- NpRb₂O₂Br₄ (space group #12): r2SCAN+U Rb 4p electron count per atom (filled states) 6.0, DOS-weighted average of E − E_VBM over occupied Rb 4p states -9.00 eV, Np 6d electron count per atom (filled states) 1.8, DOS-weighted average of E − E_VBM over occupied Np 6d states -2.82 eV, Np 5f electron count per atom (filled states) 3.9, DOS-weighted average of E − E_VBM over occupied Np 5f states -1.53 eV
- VWRhPt intermetallic (space group #47): DFT-r2SCAN V 3d electron count per atom (filled states) 3.9, barycentre of the filled part of the V 3d band referenced to the Fermi energy -1.97 eV, W 5d electron count per atom (filled states) 4.9, barycentre of the filled part of the W 5d band referenced to the Fermi energy -2.98 eV, Rh 4d electron count per atom (filled states) 8.2, barycentre of the filled part of the Rh 4d band referenced to the Fermi energy -3.35 eV
- Ni₄Y₂GeP₃ (space group #99): DFT-r2SCAN Ge 4p electron count per atom (filled states) 3.1, barycentre of the filled part of the Ge 4p band referenced to the Fermi energy -4.00 eV, P 3p electron count per atom (filled states) 3.7, barycentre of the filled part of the P 3p band referenced to the Fermi energy -5.16 eV
- cesium sodium uranium oxide Cs₄NaU₃O₁₂ (space group #229): DFT-r2SCAN Cs 5p electron count per atom (filled states) 5.9, barycentre of the filled part of the Cs 5p band referenced to the Fermi energy -6.30 eV, U 6d electron count per atom (filled states) 1.7, barycentre of the filled part of the U 6d band referenced to the Fermi energy -3.11 eV, U 5f electron count per atom (filled states) 2.5, barycentre of the filled part of the U 5f band referenced to the Fermi energy -1.79 eV